Computed values

CsPb4As3 (P4/mmm) / DFT-PBE / formation energy from the elements: -0.11 eV per atom
L12 ScIr3 (Pm-3m) / optB86b-vdW / bulk elastic modulus: 261 GPa
1T-SnSSe, +1.5% biaxial (0001) strain at constant perpendicular cell length / DFT (LDA) / mh* (harmonic average over directions): 0.501 m0 / E_strain: 4.438 meV per atom / average in-plane normal stress (+ tensile, − compressive): 2.205 GPa
β-Mg2P2O7 / DFT-r2SCAN / theoretical band gap Eg: 6.38 eV
PdAl2 (Fm-3m) / DFT-PBE / cell parameter a: 5.944 Å / density ρ: 5.074 g/cm^3 / average nearest-neighbor distance: 2.574 Å
Ta2VNbO10 (Amm2), P = 5 GPa / MS2 / theoretical direct gap Eg,dir: 2.245 eV
CuZnO2 (P-6m2) / DFT-PBE (remark: doubtful) / maximum local spin moment: 0.111 μB
YAlN2 (P-4m2) / MACE-MPA-0+D3(BJ) (machine-learned potential) / V/N: 13.9 A^3/atom